Calculated properties

compound; case; method; remark; result
bare monoclinic ZrO2(-111); ordered monolayer of the amine C6H7N (R-NH2 → RNH2*, R = phenyl); r²SCAN+rVV10 on rev-vdW-DF2 geometries; "not checked against measurements; a small difference, which magnifies errors"; energy change per molecule added on taking the packing density from 2.25 to 4.51 per nm² (negative if energy is released) -1.0 eV
bare tetragonal SrTiO3(001), TiO2-ended; ordered monolayer of the carboxylic acid C19H38O2 (R-COOH → RCOO* + H*, R = octadecyl, H* on a surface anion); BEEF-vdW on rev-vdW-DF2 geometries; "not checked against measurements; a small difference, which magnifies errors"; energy change per molecule added on taking the packing density from 3.30 to 4.95 per nm² (negative if energy is released) -1.5 eV